aqueous [Ga(C3H6NO3)(H2O)4]²⁺ (octahedral, singlet, ligand bound by 1 amine N and 1 carboxyl O, protonated at alcohol O; ligand, in any protonation state: L-serinate) was studied in ωB97M-V/SMD//B3LYP-D4 with no outer waters, where its HOMO energy level (E_HOMO) equals -10.556 eV, its lowest virtual orbital energy ε_L (possibly a diffuse state) equals 0.267 eV, its solvation energy from a continuum solvent model equals -1036.2 kJ/mol and its molecular dipole moment referenced to the center of mass equals 22.26 D.
Within ωB97M-V/SMD//B3LYP-D4 with no outer waters, the uncharged aqueous species [ReO₃(HO₂)(H₂O₂)(H₂O)] (distorted octahedral, singlet, ligand bound by 1 O and 1 OH, protonated at O ×2 and coordinated O; ligand, in any protonation state: peroxide) is found to have a HOMO energy level (E_HOMO) of -10.563 eV, a lowest virtual orbital energy ε_L (possibly a diffuse state) of -0.637 eV, a solvation energy from a continuum solvent model of -145.7 kJ/mol and a dipole magnitude of 10.27 D.